r²SCAN+rVV10 gives Ca2Cu3O5 [Cmmm, No. 65] a V/N of 11.6 A^3/atom.

DFT-r2SCAN gives Li2PtGa [F-43m] a crystallographic density Dx of 8.51 g/cm3, a signed distance to the hull of all other phases (positive above) of -46 meV per atom, an E_coh per atom of 3.61 eV atom⁻¹ and an electronic density of states at the Fermi level N(EF) of 0.33 per eV per atom.